Calculated properties

HfNiC (space group #189) by MS1 (remark: doubtful: the average over energy may be far from the value at the Fermi level itself, and can even change the other way) => density of states within about 0.2 eV of the Fermi level 0.164 states/eV per atom
Sr$_2$Al$_2$O$_5$ (space group #12) by DFT (PBEsol) => static dielectric constant 13.2
Ta2PtPd (space group Cmmm) by optB88-vdW => formation energy -0.50 eV/atom
Ir$_2$ZnGe (space group #225) by SOGGA (remark: without LO-TO splitting) => highest zone-center phonon 223 cm-1
ordered Mg$_{0.5}$Cd$_{0.5}$SnAs$_2$ (space group #82) by HSE06 hybrid DFT => theoretical smallest direct gap 0.797 eV
CsRb2Na3P2 (space group R-3m) by vdW-DF3-opt2 => formation energy -0.28 eV/atom
Na$_3$BiSe$_4$ (space group #121) by WC => electron effective mass 0.39 m_e
Nb$_6$RhGa (space group #200) by SOGGA => volume 16.5 Å³/atom
Pt4Pd3Si (space group I4/mmm), +3.38% shear strain between [110] and [001] by r2SCAN meta-GGA => lowest optical phonon at the zone centre (negative if imaginary) 68.66 cm⁻¹
CaPdRuGe2 (space group I-4m2) by DFT (PBEsol) => volume 17.8 Å³/atom
Ba$_4$CuZn (space group #123), on the lattice of Ba4AgZn by HSE03+SOC => theoretical band gap 0.00 eV
ordered CdGe$_{0.5}$Si$_{0.5}$N$_2$ (space group #82) by MACE-MPA-0+D3(BJ) (machine-learned potential) => volume 12.5 Å³/atom